{"formula": "monoclinic gallia", "case": "defect pair of a sulfur atom occupying an oxygen lattice site and an oxygen vacancy defect, lowest-energy structure taken separately for each charge", "xc": "DD-r2SCAN", "remark": "the pair may not be bound; not checked against measurements", "defect relaxation volume in charge state +4 at E_F = E_VBM [Å3]": 15.1, "ΔV_rel (q = +4, E_F = E_C) [Å3]": 43.8, "dΔE_f/dε for (001) in-plane biaxial strain (positive in tension), q = +4, ε_F = 0 at the VBM [meV/%]": -59, "strain derivative of the defect formation energy under uniaxial tension along [100], charge state +4, Fermi level at the VBM [meV/%]": 53}
{"formula": "RuO2", "sg": "P42/mnm", "case": "interstitial F, another low site, F next to 2 Ru and 4 O, host O displaced off the lattice sites, 1.19 Å from the nearest ideal O site", "xc": "r2SCAN meta-GGA", "remark": "run without spin, though r2SCAN would give the crystal moments; rough, from a coarse k-mesh", "relaxation volume [Å3]": 3.4}
{"formula": "zinc-blende ZnS", "sg": "F-43m", "case": "Ga on Zn's site next to a vacancy of Zn, in the lowest form on its migration path", "xc": "HSE06 hybrid DFT", "remark": "not checked against measurements", "defect relaxation volume in charge state -1 at E_F = E_VBM [Å3]": -7.7, "ΔV_rel (q = -1, E_F = E_C) [Å3]": -17.8}
{"formula": "HfZrO4", "sg": "Pc", "case": "W on Hf's site next to Y on Zr's site, an ordered alloy, in its lowest form at each charge", "xc": "HSE06 hybrid DFT", "remark": "not checked against measurements", "defect relaxation volume in charge state -1 at E_F = E_VBM [Å3]": 4.0, "ΔV_rel (q = -1, E_F = E_C) [Å3]": 2.3}
{"formula": "cubic Y2O3", "sg": "Ia-3", "case": "Ca on Y's site next to Si on Y's site, in its lowest form at each charge", "xc": "r2SCAN meta-GGA", "remark": "not checked against measurements", "Ω_rel at q = 0 [Å3]": -10.4, "lower bound over defect orientations of the formation energy change per unit tensile biaxial strain in the (001) plane, defect charge 0 [meV/%]": 40, "largest (most positive or least negative) strain derivative of the formation energy among defect orientations, (001) biaxial tension, q = 0 [meV/%]": 129, "strain derivative of the defect formation energy for uniaxial stress along [110] (tensile strain positive), charge state 0, minimum over defect orientations [meV/%]": 0, "maximum ∂E_form/∂ε over orientations, uniaxial tension along [110] with lateral relaxation, charge state 0 [meV/%]": 54}
{"formula": "elemental silicon", "case": "defect pair of gold at a substitutional site and boron at a substitutional site, lowest-energy structure taken separately for each charge", "xc": "HSE06 hybrid DFT", "defect relaxation volume in charge state +1 at E_F = E_VBM [Å3]": -14.6, "ΔV_rel (q = +1, E_F = E_C) [Å3]": -17.4, "dΔE_f/dε for (001) in-plane biaxial strain (positive in tension), q = +1, ε_F = 0 at the VBM [meV/%]": 112, "rate of change of the formation energy with uniaxial-stress tensile strain along [110], q = +1, Fermi energy at the valence band edge, lowest value over orientations [meV/%]": 17, "max. dE_f/dε over orientations (uniaxial stress ∥ [110], tensile ε > 0, q = +1, E_F = E_VBM) [meV/%]": 88}
{"formula": "rhombohedral lanthanum aluminum oxide", "sg": "R-3c", "case": "defect pair of a calcium atom occupying a lanthanum lattice site and an oxygen vacancy defect, lowest-energy structure taken separately for each charge", "xc": "HSE06 hybrid DFT", "remark": "rough, as the host's stress is far from linear; not checked against measurements", "Ω_rel at q = 0 [Å3]": -2.9}
{"formula": "IrAl", "sg": "Pm-3m", "case": "O at a vacancy of Ir near Ir on Al's site", "xc": "r2SCAN meta-GGA", "Ω_rel (supercell size: 216 sites) [Å3]": -0.3, "shortest defect–Al distance [Å]": 1.96, "Q_Bader(O), defect atom [e]": -1.65}
{"formula": "α-Al2O3", "sg": "R-3c", "case": "La on Al's site next to Zn on Al's site, in its lowest form at each charge", "xc": "r2SCAN meta-GGA", "remark": "not checked against measurements", "defect relaxation volume in charge state -1 at E_F = E_VBM [Å3]": 23.0, "ΔV_rel (q = -1, E_F = E_C) [Å3]": 15.1, "dΔE_f/dε for (001) in-plane biaxial strain (positive in tension), q = -1, ε_F = 0 at the VBM [meV/%]": -845, "rate of change of the formation energy with uniaxial-stress tensile strain along [100], q = -1, Fermi energy at the valence band edge, lowest value over orientations [meV/%]": -327, "max. dE_f/dε over orientations (uniaxial stress ∥ [100], tensile ε > 0, q = -1, E_F = E_VBM) [meV/%]": -276}
{"formula": "cubic Sc2O3", "sg": "Ia-3", "case": "Zr on Sc's site next to interstitial H, in its lowest form at each charge", "xc": "HSE06 hybrid DFT", "remark": "the pair may not be bound; not checked against measurements", "defect relaxation volume in charge state -2 at E_F = E_VBM [Å3]": 10.2, "ΔV_rel (q = -2, E_F = E_C) [Å3]": 7.6, "min. slope of formation energy vs. (001) biaxial tensile strain across orientational variants of the defect, q = -2, E_F = VBM [meV/%]": -137, "biaxial strain coefficient of the defect formation energy ((001) plane, tensile positive), highest value over all orientations, charge state -2, Fermi energy at the valence-band edge [meV/%]": -126, "rate of change of the formation energy with uniaxial-stress tensile strain along [110], q = -2, Fermi energy at the valence band edge, lowest value over orientations [meV/%]": -71, "max. dE_f/dε over orientations (uniaxial stress ∥ [110], tensile ε > 0, q = -2, E_F = E_VBM) [meV/%]": -25}
{"formula": "aluminium arsenide", "case": "defect pair of an indium atom occupying an aluminum lattice site and an aluminum vacancy defect, in the lowest-energy configuration along its migration path", "xc": "DFT (PBEsol)", "remark": "a rival form or path lies close; not checked against measurements", "defect relaxation volume in charge state -3 at E_F = E_VBM [Å3]": -6.2, "ΔV_rel (q = -3, E_F = E_C) [Å3]": 5.0}
{"formula": "gallium(III) nitride", "case": "defect pair of a scandium atom occupying a gallium lattice site and interstitial hydrogen, lowest-energy structure taken separately for each charge", "xc": "DD-r2SCAN", "remark": "not checked against measurements", "defect relaxation volume in charge state +1 at E_F = E_VBM [Å3]": 8.6, "ΔV_rel (q = +1, E_F = E_C) [Å3]": 14.6, "dΔE_f/dε for (001) in-plane biaxial strain (positive in tension), q = +1, ε_F = 0 at the VBM [meV/%]": -218, "rate of change of the formation energy with uniaxial-stress tensile strain along [100], q = +1, Fermi energy at the valence band edge, lowest value over orientations [meV/%]": -90, "max. dE_f/dε over orientations (uniaxial stress ∥ [100], tensile ε > 0, q = +1, E_F = E_VBM) [meV/%]": -65}